DFT results

| Formula | Space group | Functional | Result |
|---|---|---|---|
| Y4CoSn8 | Pmm2 | r2SCAN | per-atom electron population of the occupied Y(4d) states 2.2; Y 4d-band center vs. EF (occupied states) -2.14 eV; per-atom electron population of the occupied Co(3d) states 8.1; Co 3d-band center vs. EF (occupied states) -1.65 eV; per-atom electron population of the occupied Sn(5s) states 1.4; Sn 5s-band center vs. EF (occupied states) -7.37 eV |
| RhPd2 | #71 | r2SCAN | per-atom electron population of the occupied Rh(4d) states 8.1; Rh 4d-band center vs. EF (occupied states) -2.62 eV; per-atom electron population of the occupied Pd(4d) states 9.2; Pd 4d-band center vs. EF (occupied states) -2.94 eV |